DFT results

Within r2SCAN+U, trigonal Ra3CoTa2O9 [No. 164] is found to have a Vzz(Co) of 9.29 ×10²¹ V/m², a cobalt electric field gradient (EFG) asymmetry parameter of 0.00, a magnitude of the Co quadrupole coupling constant of 94.3 MHz, a highest ν_NQR(Co) of 20.2 MHz, a Vzz(Ta) of 2.92 ×10²¹ V/m² and a tantalum electric field gradient (EFG) asymmetry parameter of 0.01.

Within r2SCAN, tetragonal YRh5In4 [No. 123] is found to have a Vzz(Y) of -0.64 ×10²¹ V/m² and an yttrium electric field gradient (EFG) asymmetry parameter of 0.00.